tetragonal Cd5OS4 (I-4m2, no. 119) | HSE06 | computed least direct gap 1.80 eV | computed band gap with spin-orbit coupling 1.78 eV
tetragonal ZnGaAlS4 (I-4, no. 82) | HSE06 | computed least direct gap 4.08 eV
tetragonal ordered CaMg0.5Hg0.5S2 (I-42m, no. 121) | HSE06 | computed least direct gap 3.06 eV | computed band gap with spin-orbit coupling 2.95 eV
cubic Cs2SiI6 (Fm-3m, no. 225) | HSE06 | computed least direct gap 0.81 eV